r2SCAN meta-GGA predicts that a (210)-oriented GaTi$_{2}$TaO$_{8}$ surface (#7) has a γ$_{surf}$ of 1.33 J/m2. r2SCAN meta-GGA gives a (211)-oriented Zr$_{2}$TaNb$_{2}$Mn$_{6}$Fe$_{2}$Al$_{2}$ surface (#82) a γ$_{surf}$ of 2.14 J/m2. r²SCAN+rVV10 predicts that a (21$\bar{3}$1)-oriented NbRu$_{3}$SnSb$_{3}$ surface (#146) has a γ$_{surf}$ of 1.08 J/m2. r2SCAN meta-GGA gives a (11$\bar{2}$2)-oriented Li$_{6}$LaAs$_{3}$ surface (#186) a γ$_{surf}$ of 0.80 J/m2.